DFT results

ClNNi₂ in P3m1 by PET-OMat-S (machine-learned potential) → formation energy from the elements 0.04 eV/atom
Al₂BaO₆Zr in Imm2 by PBEsol → formation energy from the elements -3.05 eV/atom
CuInO₄Sn in Pmc2₁ by SevenNet-l3i5 (machine-learned potential) → formation energy from the elements -1.25 eV/atom
ZnSnN2 in R-3m by PET-OMat-S (machine-learned potential) → formation energy from the elements 0.25 eV/atom
LiBaH3 in Pm-3m by LAK → formation energy from the elements -0.61 eV/atom
HfPtSe₄ in C2/m by LDA → formation energy from the elements -0.76 eV/atom
Fe2CoPdNi4 in C2/m by PBE → formation energy from the elements -0.04 eV/atom
3R-TaSe2 in R3m, started as R3m (form 1) by PBE+D3(BJ) → formation energy from the elements -0.81 eV/atom